Within CHGNet 0.3.0 (machine-learned potential), AgZnVO4 (I-4) is found to have a B0 of 46 GPa.